| compound | symmetry | functional | magnetic moment [Bohr magnetons per atom] |
|---|---|---|---|
| triclinic Bi4Y2Pb2O11 | P1 | r2SCAN+U | 0.00 |
| monoclinic SbO2(OH)·H2O | P21 | r2SCAN+rVV10 | 0.00 |
| orthorhombic Cs8N22O2 | Pmm2 | DFT-r2SCAN | 0.00 |
| Li2Sn3O7 | Pnma | r2SCAN+rVV10 | 0.00 |
| rhombohedral WScBa2O6 | R-3m | r2SCAN+U | 0.00 |
| tetragonal V6CN | P42nm | DFT-r2SCAN | 0.00 |
| orthorhombic Pb2Cu5Hf8 | Cmmm | DFT-r2SCAN | 0.00 |
| hexagonal Os3Re | P63/mmc | DFT-r2SCAN | 0.00 |
| Cu3SbTe4 | I-42m | r2SCAN+rVV10 | 0.00 |
| triclinic NaBC7 | P1 | DFT-r2SCAN | 0.00 |
| CaSiP2 | I-42d | DFT-r2SCAN | 0.00 |
| orthorhombic Sn3Ga5In7Zr5 | Cccm | DFT-r2SCAN | 0.00 |